Computed values

Task: estimate the r2SCAN result for tetragonal Hf2Ag (I4/mmm, no. 139).
Answer: density of states within about 0.2 eV of the Fermi level 0.353 states/eV per atom and mean Fermi velocity 5.080 10⁵ m/s

Q: What does LDA give for hexagonal ordered Ta0.5Nb0.5C (P-6m2, no. 187)?
A: The density of states within about 0.2 eV of the Fermi level is 0.789 states/eV per atom, the mean Fermi velocity is 3.482 10⁵ m/s, the shear modulus (Hill average) is 129.5 GPa, the Young's modulus (Hill average) is 341.1 GPa, the elastic constant C11 is 524.0 GPa and the elastic constant C12 is 193.5 GPa.

Task: estimate the PBEsol result for tetragonal IrPtCoAl3 (P4mm, no. 99) (+0.8% uniaxial strain along [100]).
Answer: density of states within about 0.2 eV of the Fermi level 0.403 states/eV per atom, energy relative to the unstrained cell 0.452 meV/atom and uniaxial stress, positive in tension 1.327 GPa

Q: What does LDA give for cubic BaSrFeBiO6 (F-43m, no. 216) (remark: not the ground state; doubtful)?
A: The density of states within about 0.2 eV of the Fermi level is 0.126 states/eV per atom and the spin polarisation near the Fermi level is -80.97 %.

Task: estimate the SCAN result for Pt2PdNiGe4 (Pm) (at 6 GPa).
Answer: density of states within about 0.2 eV of the Fermi level 0.278 states/eV per atom

Q: What does PBE give for rhombohedral TaNb2V2N5 (R3m, no. 160) (at 4 GPa)?
A: The density of states within about 0.2 eV of the Fermi level is 0.633 states/eV per atom.

Q: What does rev-vdW-DF2 give for trigonal TiPbCSn (P3m1, no. 156)?
A: The density of states within about 0.2 eV of the Fermi level is 0.807 states/eV per atom, the spin polarisation near the Fermi level is -6.89 % and the largest spin moment on one atom is 0.905 μB.

Task: estimate the LDA result for β-Cr2N (P-31m, no. 162).
Answer: density of states within about 0.2 eV of the Fermi level 1.014 states/eV per atom

Task: estimate the r2SCAN result for hexagonal Ti3P2S3 (P-62m, no. 189) (-1.5% biaxial strain in the (0001) plane).
Answer: density of states within about 0.2 eV of the Fermi level 0.217 states/eV per atom

Q: What does LDA give for BaPd2Sb2 (P4/mmm) (on the lattice of BaPd2As2)?
A: The density of states within about 0.2 eV of the Fermi level is 0.269 states/eV per atom.

Q: What does PBE give for Ag (Fm-3m)?
A: The density of states within about 0.2 eV of the Fermi level is 0.274 states/eV per atom and the mean Fermi velocity is 13.94 10⁵ m/s.

Q: What does PBE give for orthorhombic ordered Ta0.5Nb0.5As0.5P0.5 (Imm2, no. 44) (at 7.5 GPa)?
A: The density of states within about 0.2 eV of the Fermi level is 0.160 states/eV per atom.

Q: What does PBEsol give for orthorhombic Fe5Co2Pd2Pt (Amm2, no. 38)?
A: The density of states within about 0.2 eV of the Fermi level is 0.769 states/eV per atom, the spin polarisation near the Fermi level is -57.22 % and the largest spin moment on one atom is 2.830 μB.

Q: What does PBEsol give for rhombohedral YNiO3 (R-3c, no. 167)?
A: The density of states within about 0.2 eV of the Fermi level is 0.398 states/eV per atom.

Q: What does r2SCAN give for tetragonal Ag6InSn (P4/mmm, no. 123) (-4.5% biaxial strain in the (001) plane)?
A: The density of states within about 0.2 eV of the Fermi level is 0.283 states/eV per atom.

Q: What does r2SCAN give for RhCo7 (Fmmm)?
A: The density of states within about 0.2 eV of the Fermi level is 0.773 states/eV per atom, the spin polarisation near the Fermi level is -69.02 % and the largest spin moment on one atom is 1.943 μB.

Q: What does LDA give for orthorhombic CoPtPdAg (Pmmm, no. 47)?
A: The density of states within about 0.2 eV of the Fermi level is 1.593 states/eV per atom, the mean Fermi velocity is 2.286 10⁵ m/s, the spin polarisation near the Fermi level is -74.51 % and the largest spin moment on one atom is 1.971 μB.

Task: estimate the r2SCAN result for LiNiO2 (C2/m) (+4.5% biaxial strain in the (100) plane).
Answer: density of states within about 0.2 eV of the Fermi level 0.500 states/eV per atom, mean Fermi velocity 1.836 10⁵ m/s, spin polarisation near the Fermi level 100 % and largest spin moment on one atom 0.945 μB

Q: What does PW91 give for hexagonal NbC (P-6m2, no. 187) (on the lattice of NbN)?
A: The density of states within about 0.2 eV of the Fermi level is 0.702 states/eV per atom.

Q: What does PBE give for La3Sn (Pm-3m)?
A: The density of states within about 0.2 eV of the Fermi level is 1.350 states/eV per atom, the mean Fermi velocity is 3.304 10⁵ m/s, the shear modulus (Hill average) is 23.80 GPa, the Young's modulus (Hill average) is 60.36 GPa, the elastic constant C11 is 66.05 GPa and the elastic constant C12 is 32.09 GPa.

Q: What does PBEsol give for cubic Ti (Fm-3m, no. 225)?
A: The density of states within about 0.2 eV of the Fermi level is 1.651 states/eV per atom and the mean Fermi velocity is 3.554 10⁵ m/s.

Task: estimate the PW91 result for CsCl-type TiRu (-1.2% uniaxial strain along [110]).
Answer: density of states within about 0.2 eV of the Fermi level 0.263 states/eV per atom, mean Fermi velocity 7.003 10⁵ m/s, energy relative to the unstrained cell 1.864 meV/atom and uniaxial stress, positive in tension -2.952 GPa

Q: What does PBEsol give for tetragonal Fe5Co3Mn2 (P4/mmm, no. 123) (on the lattice of Fe5Co3Pt2)?
A: The density of states within about 0.2 eV of the Fermi level is 0.874 states/eV per atom, the spin polarisation near the Fermi level is -7.72 % and the largest spin moment on one atom is 2.743 μB.

Task: estimate the PBE result for purple plague (AuAl2) (Fm-3m, no. 225) (+1.6% uniaxial strain along [001]).
Answer: density of states within about 0.2 eV of the Fermi level 0.308 states/eV per atom, mean Fermi velocity 10.79 10⁵ m/s, energy relative to the unstrained cell 0.802 meV/atom and uniaxial stress, positive in tension 0.936 GPa

Q: What does r2SCAN give for tetragonal Sr2RuNbO6 (P4/mmm, no. 123)?
A: The density of states within about 0.2 eV of the Fermi level is 0.191 states/eV per atom and the largest spin moment on one atom is 0.934 μB.

Q: What does LDA+U give for tetragonal MnPbF6 (P4/mmm, no. 123)?
A: The density of states within about 0.2 eV of the Fermi level is 0.138 states/eV per atom, the spin polarisation near the Fermi level is 36.47 % and the largest spin moment on one atom is 3.809 μB.

Task: estimate the LDA result for cubic Li2MgSn (Fm-3m, no. 225).
Answer: density of states within about 0.2 eV of the Fermi level 0.210 states/eV per atom and mean Fermi velocity 8.234 10⁵ m/s

Task: estimate the PBE result for tetragonal KGdIr2Se6 (P4/mmm, no. 123) (-1.2% biaxial strain in the (001) plane).
Answer: density of states within about 0.2 eV of the Fermi level 0.822 states/eV per atom, spin polarisation near the Fermi level -3.27 % and mean in-plane stress, positive in tension -1.175 GPa

Q: What does LDA give for NiAgCu (I4mm) (at 3 GPa)?
A: The density of states within about 0.2 eV of the Fermi level is 0.635 states/eV per atom and the mean Fermi velocity is 4.381 10⁵ m/s.

Task: estimate the LDA result for L12 TiPd3 (Pm-3m, no. 221) (remark: doubtful).
Answer: density of states within about 0.2 eV of the Fermi level 0.359 states/eV per atom

Task: estimate the PBE result for monoclinic RhSi (P21/c, no. 14) (-3.6% uniaxial strain along [001]) (remark: doubtful: the average over energy may be far from the value at the Fermi level itself, and can even change the other way).
Answer: density of states within about 0.2 eV of the Fermi level 0.085 states/eV per atom

Task: estimate the PBEsol result for cubic Ni4N (P-43m, no. 215) (-1% biaxial strain in the (001) plane).
Answer: density of states within about 0.2 eV of the Fermi level 0.889 states/eV per atom, energy relative to the unstrained cell 0.135 meV/atom and mean in-plane stress, positive in tension -0.295 GPa